Ta3WRu in Cmcm was studied in r2SCAN, where its plasma energy ħω_p equals 4.41 eV, its √⟨v_F²⟩ equals 6.68 ×10⁵ m/s, its bulk resistivity × electron mean free path equals 18.4 ×10⁻¹⁶ Ω m², its smallest principal plasma frequency equals 3.59 eV, its ħω_p (max) equals 4.88 eV and its ρλ along the most favorable axis equals 15.7 ×10⁻¹⁶ Ω m².

Within r2SCAN, CaSc2Pd3 in P4/mmm is found to have a plasma energy ħω_p of 5.58 eV, a √⟨v_F²⟩ of 6.38 ×10⁵ m/s, a bulk resistivity × electron mean free path of 10.7 ×10⁻¹⁶ Ω m², a smallest principal plasma frequency of 5.35 eV, a ħω_p (max) of 5.70 eV and a ρλ along the most favorable axis of 10.5 ×10⁻¹⁶ Ω m².

YPtGe in Pnma was studied in r2SCAN, where its plasma energy ħω_p equals 4.05 eV, its √⟨v_F²⟩ equals 5.57 ×10⁵ m/s, its bulk resistivity × electron mean free path equals 17.7 ×10⁻¹⁶ Ω m², its smallest principal plasma frequency equals 3.54 eV, its ħω_p (max) equals 4.88 eV and its ρλ along the most favorable axis equals 12.0 ×10⁻¹⁶ Ω m².

Within r2SCAN, La4NiAg in P21/m is found to have a plasma energy ħω_p of 1.98 eV, a √⟨v_F²⟩ of 2.42 ×10⁵ m/s, a bulk resistivity × electron mean free path of 31.9 ×10⁻¹⁶ Ω m², a smallest principal plasma frequency of 1.88 eV, a ħω_p (max) of 2.07 eV and a ρλ along the most favorable axis of 28.7 ×10⁻¹⁶ Ω m².

SrZn2GaAl in Imm2 was studied in r2SCAN, where its plasma energy ħω_p equals 5.68 eV, its √⟨v_F²⟩ equals 9.05 ×10⁵ m/s, its bulk resistivity × electron mean free path equals 14.0 ×10⁻¹⁶ Ω m², its smallest principal plasma frequency equals 5.60 eV, its ħω_p (max) equals 5.83 eV and its ρλ along the most favorable axis equals 13.8 ×10⁻¹⁶ Ω m².

titanium tritelluride in Cmcm was studied in r2SCAN+rVV10, where its plasma energy ħω_p equals 3.53 eV, its √⟨v_F²⟩ equals 6.71 ×10⁵ m/s, its bulk resistivity × electron mean free path equals 29.5 ×10⁻¹⁶ Ω m², its smallest principal plasma frequency equals 0.73 eV, its ħω_p (max) equals 5.46 eV and its ρλ along the most favorable axis equals 14.3 ×10⁻¹⁶ Ω m².

Within r2SCAN, FePdP6 in C2/m is found to have a plasma energy ħω_p of 1.06 eV, a √⟨v_F²⟩ of 3.83 ×10⁵ m/s, a bulk resistivity × electron mean free path of 181 ×10⁻¹⁶ Ω m², a smallest principal plasma frequency of 0.79 eV, a ħω_p (max) of 1.27 eV and a ρλ along the most favorable axis of 131 ×10⁻¹⁶ Ω m².

Within r2SCAN+rVV10, RuBi4 in P4/nbm is found to have a plasma energy ħω_p of 3.55 eV, a √⟨v_F²⟩ of 5.00 ×10⁵ m/s, a bulk resistivity × electron mean free path of 21.2 ×10⁻¹⁶ Ω m², a smallest principal plasma frequency of 3.06 eV, a ħω_p (max) of 4.37 eV and a ρλ along the most favorable axis of 15.0 ×10⁻¹⁶ Ω m².

ordered W0.3125Mo0.6875 in Pm was studied in r2SCAN, where its plasma energy ħω_p equals 6.97 eV, its √⟨v_F²⟩ equals 7.82 ×10⁵ m/s, its bulk resistivity × electron mean free path equals 8.95 ×10⁻¹⁶ Ω m², its smallest principal plasma frequency equals 6.94 eV, its ħω_p (max) equals 6.99 eV and its ρλ along the most favorable axis equals 8.86 ×10⁻¹⁶ Ω m².

YSc5 in Cm was studied in r2SCAN, where its plasma energy ħω_p equals 2.69 eV, its √⟨v_F²⟩ equals 2.94 ×10⁵ m/s, its bulk resistivity × electron mean free path equals 21.0 ×10⁻¹⁶ Ω m², its smallest principal plasma frequency equals 2.41 eV, its ħω_p (max) equals 3.04 eV and its ρλ along the most favorable axis equals 16.5 ×10⁻¹⁶ Ω m².

Within r2SCAN, La2CeNiPt2Sn3 in Amm2 is found to have a plasma energy ħω_p of 2.19 eV, a √⟨v_F²⟩ of 3.35 ×10⁵ m/s, a bulk resistivity × electron mean free path of 36.7 ×10⁻¹⁶ Ω m², a smallest principal plasma frequency of 1.80 eV, a ħω_p (max) of 2.71 eV and a ρλ along the most favorable axis of 24.8 ×10⁻¹⁶ Ω m².

CoNi8Ir2 in C2/m was studied in r2SCAN, where its plasma energy ħω_p equals 4.10 eV, its √⟨v_F²⟩ equals 2.70 ×10⁵ m/s, its bulk resistivity × electron mean free path equals 9.76 ×10⁻¹⁶ Ω m², its smallest principal plasma frequency equals 3.60 eV, its ħω_p (max) equals 4.39 eV and its ρλ along the most favorable axis equals 8.00 ×10⁻¹⁶ Ω m².

Within r2SCAN, ScMoB3 in Cmcm is found to have a plasma energy ħω_p of 3.52 eV, a √⟨v_F²⟩ of 5.18 ×10⁵ m/s, a bulk resistivity × electron mean free path of 21.4 ×10⁻¹⁶ Ω m², a smallest principal plasma frequency of 2.98 eV, a ħω_p (max) of 4.03 eV and a ρλ along the most favorable axis of 16.9 ×10⁻¹⁶ Ω m².

Y6Te5S in C2/m was studied in r2SCAN+rVV10, where its plasma energy ħω_p equals 1.11 eV, its √⟨v_F²⟩ equals 2.74 ×10⁵ m/s, its bulk resistivity × electron mean free path equals 123 ×10⁻¹⁶ Ω m², its smallest principal plasma frequency equals 0.95 eV, its ħω_p (max) equals 1.34 eV and its ρλ along the most favorable axis equals 91.9 ×10⁻¹⁶ Ω m².

Within r2SCAN, SrIr2Al3 in Cmcm is found to have a plasma energy ħω_p of 3.39 eV, a √⟨v_F²⟩ of 4.67 ×10⁵ m/s, a bulk resistivity × electron mean free path of 21.9 ×10⁻¹⁶ Ω m², a smallest principal plasma frequency of 3.33 eV, a ħω_p (max) of 3.43 eV and a ρλ along the most favorable axis of 20.2 ×10⁻¹⁶ Ω m².

RhIr5Al6 in Cmmm was studied in r2SCAN, where its plasma energy ħω_p equals 4.25 eV, its √⟨v_F²⟩ equals 6.66 ×10⁵ m/s, its bulk resistivity × electron mean free path equals 23.0 ×10⁻¹⁶ Ω m², its smallest principal plasma frequency equals 4.15 eV, its ħω_p (max) equals 4.36 eV and its ρλ along the most favorable axis equals 21.7 ×10⁻¹⁶ Ω m².

Within r2SCAN, FeCoP in P-62m is found to have a plasma energy ħω_p of 2.29 eV, a √⟨v_F²⟩ of 2.11 ×10⁵ m/s, a bulk resistivity × electron mean free path of 26.0 ×10⁻¹⁶ Ω m², a smallest principal plasma frequency of 2.02 eV, a ħω_p (max) of 2.41 eV and a ρλ along the most favorable axis of 22.0 ×10⁻¹⁶ Ω m².

LaCoAsN in P4/nmm was studied in r2SCAN, where its plasma energy ħω_p equals 3.21 eV, its √⟨v_F²⟩ equals 4.04 ×10⁵ m/s, its bulk resistivity × electron mean free path equals 19.8 ×10⁻¹⁶ Ω m², its smallest principal plasma frequency equals 2.52 eV, its ħω_p (max) equals 3.50 eV and its ρλ along the most favorable axis equals 16.6 ×10⁻¹⁶ Ω m².

ZrNi5 in P6/mmm was studied in r2SCAN, where its plasma energy ħω_p equals 4.13 eV, its √⟨v_F²⟩ equals 3.13 ×10⁵ m/s, its bulk resistivity × electron mean free path equals 10.1 ×10⁻¹⁶ Ω m², its smallest principal plasma frequency equals 3.86 eV, its ħω_p (max) equals 4.61 eV and its ρλ along the most favorable axis equals 7.86 ×10⁻¹⁶ Ω m².

Within r2SCAN+rVV10, Ag2BiGeS4 in Pmn21 is found to have a plasma energy ħω_p of 2.31 eV, a √⟨v_F²⟩ of 5.36 ×10⁵ m/s, a bulk resistivity × electron mean free path of 52.0 ×10⁻¹⁶ Ω m², a smallest principal plasma frequency of 0.33 eV, a ħω_p (max) of 3.80 eV and a ρλ along the most favorable axis of 19.5 ×10⁻¹⁶ Ω m².

Ba8Bi5S in I-4 was studied in r2SCAN+rVV10, where its plasma energy ħω_p equals 1.32 eV, its √⟨v_F²⟩ equals 2.08 ×10⁵ m/s, its bulk resistivity × electron mean free path equals 64.1 ×10⁻¹⁶ Ω m², its smallest principal plasma frequency equals 1.32 eV, its ħω_p (max) equals 1.33 eV and its ρλ along the most favorable axis equals 63.8 ×10⁻¹⁶ Ω m².

SrNbO3 in Imma was studied in r2SCAN, where its plasma energy ħω_p equals 4.76 eV, its √⟨v_F²⟩ equals 6.81 ×10⁵ m/s, its bulk resistivity × electron mean free path equals 14.7 ×10⁻¹⁶ Ω m², its smallest principal plasma frequency equals 4.72 eV, its ħω_p (max) equals 4.81 eV and its ρλ along the most favorable axis equals 14.5 ×10⁻¹⁶ Ω m².

La3MgZn8 in R3m was studied in r2SCAN, where its plasma energy ħω_p equals 3.21 eV, its √⟨v_F²⟩ equals 4.46 ×10⁵ m/s, its bulk resistivity × electron mean free path equals 22.9 ×10⁻¹⁶ Ω m², its smallest principal plasma frequency equals 2.61 eV, its ħω_p (max) equals 3.47 eV and its ρλ along the most favorable axis equals 19.5 ×10⁻¹⁶ Ω m².

Within r2SCAN, Ni2PdB in Cmcm is found to have a plasma energy ħω_p of 4.46 eV, a √⟨v_F²⟩ of 3.60 ×10⁵ m/s, a bulk resistivity × electron mean free path of 9.55 ×10⁻¹⁶ Ω m², a smallest principal plasma frequency of 4.22 eV, a ħω_p (max) of 4.70 eV and a ρλ along the most favorable axis of 9.14 ×10⁻¹⁶ Ω m².